Formula & Space group & Case & Method & Remark & Result \\
\hline
NbAl3 & I4/mmm & D022 structure, under a constant hydrostatic tension of 2 GPa, in tension along [100], other stresses relaxed, stress and strain counted from the hydrostatic state & r²SCAN & not checked against measurements; approximate; only a few wavevectors were tested & soft-phonon-limited theoretical strength (true stress) 23.4 GPa; relative elongation ΔL/L$_0$ at the first loss of stability 14.5 % \\
GaP & F-43m & recoiling P atom, bonded to 4 Ga, 144-atom cell at 0 K, kicked along [-0.2 -1 -0.57], 29° from pointing at a bonded neighbour, on a line that passes 1.1 Å from the Ga atom 2.1 Å ahead, one trajectory after a recoil of 20.6 eV & PBEsol on r2SCAN geometries & not checked against measurements; may be off, as a trajectory didn't conserve energy well & maximum potential energy along the trajectory relative to the perfect crystal 15.01 eV \\
(OH + H)/AlN(10$\bar{1}$0) at full coverage (one OH atop each surface Al, one H atop each surface N) & - & band of the rock of CH3 bonded to N (mixed with the antisymmetric N-C stretch of CH3 bonded to N; the 3rd highest in wavenumber of 3 such; 6 modes per cell) at the reacting site after the step O-H* + Hf(NMe2)4 → O-Hf(NMe2)3* + HNMe2, cell covering 0.9 square nanometres & rev-vdW-DF2 & the product may have lower forms & harmonic freq. (intensity-weighted avg.) 1051 1/cm \\
a free-standing (101) film of 6 cation layers cut from polar orthorhombic (Pca21) ZrO2 & - & polar axis c, with 3 H2O taken up on each face and 1 × (H⁺ taken off on the positive face and H⁺ added on the negative face) per 37 Å² cell & r2SCAN on r2SCAN+rVV10 geometries & not checked against measurements; sensitive to the arrangement of H & vacuum-level shift on going from the negatively to the positively polarised face -0.33 eV \\
germanium vacancy (V_Ge) in the vicinity of the Ge(001)-GeO$_2$ interface & - & 0.9 Å into the Ge from interface 1, at a site bonded to 2 Ge + 2 O & TASK & one site in one model; includes a wider rearrangement of the stack; the carrier is trapped on other atoms nearby; not converged with the cell's size; the same calculation in HSE06 missed its lab check & effective correlation energy U for defect charge q = -2 0.70 eV \\
gaseous V(NMe2) & - & name: (dimethylamido)vanadium & binary-encounter-Bethe (BEB) theory on G0W0 levels//ωB97X-D3(BJ) & not checked against measurements & electron collisional ionisation rate coefficient in a Maxwellian plasma with kT_e = 2 eV 1.6e-15 m³/s; electron collisional ionisation rate coefficient in a Maxwellian plasma with kT_e = 3 eV 7.4e-15 m³/s; electron collisional ionisation rate coefficient in a Maxwellian plasma with kT_e = 5 eV 3.2e-14 m³/s; electron collisional ionisation rate coefficient in a Maxwellian plasma with kT_e = 10 eV 1.2e-13 m³/s \\
a-InGaZnO (In:Ga:Zn = 1:2:1) & - & Ga atom (bonded to 4 O; 2.73 Å from the defect) at interstitial H (charge +1; as a hydroxyl; nearest metals Ga at 2.4 Å, Zn at 2.6 Å, Ga at 2.7 Å, Ga at 3.3 Å and In at 3.4 Å) & LAK on r2SCAN geometries & such values missed their lab check; a learned potential made the glass & ⁷¹Ga quadrupolar coupling constant C_Q 9.1 MHz \\
reaction Ru(acac)2(CO)2* → Ru(acac)(CO)2* + acac* on Ru/Si-terminated CsCl-type RuSi(110) & - & acac: acetylacetonate & harmonic transition-state theory on optB88-vdW//rev-vdW-DF2 & the same calculation in rev-vdW-DF2 missed its lab check on barriers; DFT didn't follow the whole path & base-10 logarithm of the forward reaction rate constant in s⁻¹ at 200 °C 5.1; base-10 logarithm of the forward reaction rate constant in s⁻¹ at 300 °C 6.7; base-10 logarithm of the forward reaction rate constant in s⁻¹ at 400 °C 7.8 \\
zinc-blende ZnS & F$\bar{4}$3m & vacancy-H pair (Vac$_{Zn}$–H$_{i}$), charge -1, atom: S with 1 H at 1.36 Å and 3 Zn at 2.38 to 2.39 Å, 1.4 Å from the defect & r2SCAN ΔSCF & such values missed their lab check, which had only other elements & S 2p core-electron binding energy shift (ΔCEBE) relative to the pristine lattice 0.76 eV; initial-state S 2p binding-energy shift with respect to the pristine crystal 0.48 eV; ΔE$_B$(S 2p) due to final-state effects (vs. the pristine host) 0.28 eV \\
GaMe3 adsorbed on Pt(111), with a quarter layer of O in fcc hollows (2×2) & - & molecular adsorption, coverage 0.94 nm⁻² & vdW-DF2 & at best metastable, as a reacted form is lower in r2SCAN+rVV10 & d$_{min}$(Ga_ads-O_surf) 2.28 angstrom \\
hydroxylated α-Al2O3(0001), with 15.3 bridging OH per nm² & - & O atom (in a molecule with no bond to the surface; bonded to C and Si; accepting 2 H bonds from O) of intact adsorbed SiMe3(OEt), coverage 0.73 per nm² & r2SCAN on r2SCAN+rVV10 geometries & - & Q$_{Bader}$ of O (ground state) -1.40 e; QTAIM charge of O in the presence of the core hole, including the hole's charge -0.80 e; adsorbate Bader electron gain in the core-hole state (overstates charge transfer) 0.08 \\
Ge(100)-p(2×2) (clean, buckled dimers) & - & surface Ge atom (bonded to 3 Ge, and to N of the adsorbate; 0.6 Å below the adsorbate-free surface's top heavy atom) beside the adsorbed product of the step Ta(NMe2)5 → Ta(NMe2)4* + NMe2*, at a coverage of 0.78/nm² & r2SCAN ΔSCF on r2SCAN+rVV10 geometries & its lab check passed, but had no case like this; a 3p hole stands in for the 3d one; the product may have lower forms & E$_B$(Ge 3d5/2) (adsorbate-free surface E$_{vac}$ = 0, calibrated to one experimental line) 34.39 eV; binding energy offset of the germanium 3d5/2 photoemission peak from the substrate's own peak 0.59 eV; initial-state contribution to the Ge 3d5/2 core-level shift relative to the substrate peak 0.49 eV; final-state component of the Ge 3d5/2 CLS (referenced to the substrate line) 0.10 eV \\
cubic Y$_2$O$_3$ & Ia$\bar{3}$ & Ca-N pair (Ca$_{Y}$–N$_{O}$), charge -1, spin 1/2, on the Y site with 6 O at a mean 2.28 Å, about C1 symmetry, nucleus: O with 3 Y at 2.21 to 2.27 Å and 1 Ca at 2.38 Å, 3.05 Å from the atom with the most spin & HSE & - & ¹⁷O HFC principal value A$_{ii}$ (lowest in magnitude) -1.12 MHz; intermediate-magnitude principal value of the ¹⁷O hyperfine tensor -1.17 MHz; ¹⁷O HFC principal value A$_{ii}$ (greatest in magnitude) -9.42 MHz; core spin-polarisation contribution to A$_{iso}$(¹⁷O) 2.06 MHz \\
baddeleyite-type HfO$_2$ & - & Nb-F pair (Nb$_{Hf}$–F$_{i}$), charge -2, spin 1, about C1 symmetry, nucleus: Hf with 7 O at 2.01 to 2.27 Å, 3.37 Å from the atom with the most spin & r2SCAN on HSE06 geometries & hardly checked against measurements for such a metal; the isotropic part lacks core polarization & ¹⁷⁷Hf isotropic hyperfine parameter a$_{iso}$ 6.59 MHz; ¹⁷⁷Hf anisotropic hyperfine parameter b (A∥ = a + 2b) -0.14 MHz \\
glassy Zn$_2$SiO$_4$ & - & reaction Si-O + CH3OH → Si-OCH3 + H-O of one molecule with one Si-O bond, at one 1.66 Å bond picked for a low transition state and for a low product, with the attacked Si bonded to 4 O, and the leaving O to 1 Si and 2 Zn at angles of 125° and 130° to the bond, at the transition state & r2SCAN+rVV10 & a learned potential made the glass; other bonds change too; the highest of 2 saddles & attacked-Si Bader charge 3.19 e; leaving O Bader charge -1.42 e; net atomic charge of the molecule's O from Bader analysis -1.23 e; Bader charge on the transferred H atom 0.62 e \\
5-atom Mn cluster on Ru(0001) covered by a full monolayer of H in fcc hollow sites & - & lowest-energy isomer identified, without surface reaction & GGA-PBEsol & the same calculation in r2SCAN+rVV10 missed its lab check; a larger cell may hold a lower, longer shape; rests on an intact structure that is metastable against reacting with the surface & average adatom–adatom binding energy per atom of the cluster, isolated-adatom reference (positive = attractive) 0.50 eV; energy required to detach a single atom from the cluster onto the bare surface as an isolated adatom 0.73 eV; E$_{bind}$ per atom, free-atom reference (positive = stable) 3.52 eV; dissociation energy into adsorbed 3-atom and 2-atom clusters 0.91 eV \\
amorphous In-Zn-O with In:Zn = 2:1 & - & O atom (bonded to 1 In and 3 Zn at 1.96 to 2.08 Å), pristine structure from quench run 8 & r2SCAN with semicore states & such values missed their lab check; a learned potential made the glass & electric quadrupole coupling constant C_Q of the O-17 nucleus -1.75 MHz \\
amorphous In-Zn oxide (In:Zn = 1:2) & - & O atom (bonded to 2 In and 2 Zn at 1.90 to 2.26 Å), defect-free, quenched sample 4 & r2SCAN with semicore states & such values missed their lab check; a learned potential made the glass & electric quadrupole coupling constant C_Q of the O-17 nucleus 2.84 MHz \\
β-SiC & - & B-H pair (B$_{Si}$–H$_{i}$), 3C, charge state 0, point group C3v & r²SCAN & - & bond length r(H–C) in the defect centre 1.088 angstrom; bond length r(B–H) in the defect centre 1.557 angstrom; total spin moment m$_{spin}$ 0 μB \\
amorphous Ga-Zn-O with Ga:Zn = 1:2 & - & Zn atom (bonded to 4 O; to 5 O without the defect; 3.70 Å from the defect) at an O vacancy (charge 0; the missing O was bonded to 1 Ga and 3 Zn; nearest metals Zn at 1.4 Å, Zn at 1.8 Å, Zn at 1.8 Å, Ga at 3.2 Å and Zn at 3.2 Å) & r²SCAN & such values missed their lab check; a learned potential made the glass; includes a lasting rearrangement of the glass; the sign means little, as η is near 1 & QCC C_Q for Zn-67 -27.1 MHz; electric-field-gradient (EFG) asymmetry η 1 \\
AlNi & Pm$\bar{3}$m & Sc substituting for Ni (Sc$_{Ni}$) & optB86b-vdW on r2SCAN geometries & not checked against measurements & defect formation energy of dissolved Sc, chemical potentials fixed by bulk Sc and bulk Ni 2.03 eV \\
t-ZrO$_2$:Ga (P42/nmc) with 6.25% Ga on the cation sublattice and 1.56% charge-compensating V_O on the O sublattice & - & epitaxially strained to the (001) plane of the polar phase at +1% biaxial strain, in its own lowest-energy orientation, single Zr$_{30}$Ga$_2$O$_{63}$ SQS & HSE06 on r2SCAN+rVV10 geometries & the same calculation in r2SCAN+rVV10 missed its lab check & film energy relative to the polar orthorhombic phase (Pca2_1) film 4.9 meV per formula unit \\
CH$_3$OH* → CH$_2$OH* + H* on EtCp-precovered Rh(211) (1.7 EtCp/nm²) & - & 1.78 nm² of surface per periodic cell & optB88-vdW//rev-vdW-DF2 & the same calculation in rev-vdW-DF2 missed its lab check on clean surfaces' barriers; the clean surface's cell may differ in width & change in apparent activation energy relative to the clean surface, both measured from the gas phase 0.13 eV \\
hydroxylated bixbyite In2O3(111), with 3.4 bridging OH per nm² & - & O atom (in C4H13N2OSn; bonded to H and Sn) of the adsorbed product of the step O-Sn(NMe2)3* + H2O → O-Sn(NMe2)2(OH)* + HNMe2 (earlier: Sn(NMe2)4 binds at O-H and loses NMe2 as HNMe2), coverage 0.56 per nm² & HSE06 ΔSCF on r2SCAN+rVV10 geometries & not checked against measurements; the product may have lower forms & shift in O 1s core ionisation energy relative to oxygen attached to 2 H in H$_2$O gas -4.84 eV \\